r2SCAN0 predicts that the cesium lithium indium chloride Cs2LiInCl4 (P4mm, No. 99) has a calculated largest gap near E_F of 4.739 eV and a calculated energy of the lowest unoccupied state relative to the highest occupied state of 4.739 eV.
revPBE gives the hafnium tungsten titanium oxide HfW2TiO8 (Cmmm, No. 65) (remark: doubtful: it includes the strain energy of another functional's geometry) a ΔH_f of -2.34 eV atom⁻¹.
MACE-MPA-0 (machine-learned potential) gives a neutral Cu interstitial defect (Cu(i)) in vanadium diselenide (VSe2) (P-3m1, No. 164) (24-atom cell, Se-rich growth conditions) (remark: doubtful: it includes the strain energy of another functional's geometry) an E_form of 0.68 eV.
rev-vdW-DF2 gives the (001) surface plane of rock-salt scandium mononitride (Fm-3m, No. 225) (film 9.0 angstroms in thickness) (remark: doubtful: it includes the strain energy of another functional's geometry) a surface energy σ of 1.50 J m-2.
DFT-PBEsol predicts that the (11-20) surface plane of zinc silicon nitride (ZnSiN2) (P3m1, No. 156) (film 4.6 angstroms in thickness) has a surface energy σ of 1.49 J m-2.
DFT (LDA) gives the (110) surface plane of CoAgCu intermetallic (I4mm, No. 107) (film 7.4 angstroms in thickness) a WF of 4.86 eV.
DFT-PBE gives the neutral Al vacancy (V(Al)) (site 4 of 4) in GaAl4P4As (Cm, No. 8) (calculated in a cell of 30 atoms) an average outward displacement of the defect's nearest neighbors of -0.077 Å and a maximum host-atom displacement of 0.193 Å.
PET-OMAD-S (machine-learned potential) gives the titanium molybdenum nitride TiMoN2 (P-6m2, No. 187) a volume of 9.6 Å3/atom.
DFT-r2SCAN predicts that the (001) surface plane of Ni2Cu3 intermetallic (C2/m, No. 12) (film 4.0 angstroms in thickness) (remark: doubtful: it includes the strain energy of another functional's geometry) has a surface energy σ of 2.46 J m-2.
DFT-PBEsol gives a film, in (0001) orientation, of Mg3Sn intermetallic (t ≈ 10 Å, outermost Mg atoms replaced with Zn) a calculated energy band gap of 0.00 eV.
PET-OMAD-S (machine-learned potential) predicts that the (001) surface plane of MnP-type palladium monosilicide (film 12.2 angstroms in thickness) has a surface energy σ of 1.68 J m-2.
DFT-r2SCAN predicts that Sn2S3Te (Pm, No. 6) (remark: doubtful: it includes the strain energy of another functional's geometry) has a ΔH_f of -0.36 eV atom⁻¹.
DFT-PBE predicts that the neutral Cs vacancy (V(Cs)) in vacancy-ordered double perovskite cesium hexaiodostannate (calculated in a cell of 36 atoms) has a total spin magnetic moment of the cell of 0.902 Bohr magnetons and a max. atomic spin moment m_s of 0.026 Bohr magnetons.
PET-OMat-S (machine-learned potential) gives a neutral Zn-on-In antisite defect (Zn(In)) in scandium zinc indium oxide ScZnInO4 (R3m, No. 160) (relative to the pure elements, supercell of 28 atoms) an E_form of 2.40 eV.
PBE+D3(BJ) predicts that an atomically thin sheet of chromium niobium sulfide CrNbS4 (Cm, No. 8) (2 monolayers) has a magnetic moment per atom of 0.13 Bohr magnetons per atom.
DFT (LDA) predicts that the (11-20) surface plane of WC-type niobium mononitride (film 8.9 angstroms in thickness) has a WF of 4.35 eV. In the lab, NbN (phase not stated) shows a work function of 3.92 eV.
DFT (LDA) gives In substituting for Si (In(Si)) in cobalt hafnium silicide Co2HfSi2 (I4/mmm, No. 139) (with 25% indium) a density of states within about 0.4 eV of the Fermi energy of 0.648 states/eV per atom.
rev-vdW-DF2 gives a neutral Mo-on-Te antisite (next to 3 W) in WMoTe4 (P-6m2) (24-atom cell, from the pure elements) an E_form of 3.91 eV.
DFT-PBEsol gives the neutral Fe vacancy (V(Fe)) in niobium iron antimonide half-Heusler (calculated in a cell of 24 atoms) (remark: doubtful: the moment doesn't fit the electron count, so bands are partly filled on this k-mesh) a total spin magnetic moment of the cell of 1.777 Bohr magnetons and a max. atomic spin moment m_s of 0.145 Bohr magnetons.
DFT-PBEsol gives the (010) surface plane of magnesium silicon phosphide (MgSiP2) (Pna21, No. 33) (film 4.0 angstroms in thickness) a conduction band minimum below the vacuum level of 4.30 eV.
DFT-r2SCAN predicts that the (110) surface plane of Nb2VCN2 (I4/mmm, No. 139) (film 6.5 angstroms in thickness) has a density of states within about 0.2 eV of the Fermi energy of 0.628 states/eV per atom.
WC predicts that the (100) surface plane of Pt2GeSi (Pmn21, No. 31) (film 3.7 angstroms in thickness) (remark: doubtful) has a WF of 4.92 eV.
DFT-PBE gives W substituting for Nb (W(Nb)) (6-fold site) in titanium niobium aluminum carbide Ti2NbAlC2 (P3m1, No. 156) (1/8 substitution) a density of states within about 0.4 eV of the Fermi energy of 0.330 states/eV per atom.
MACE-MPA-0 (machine-learned potential) predicts that B2Nb2SO7 (Cm, No. 8) has a volume of 10.9 Å3/atom.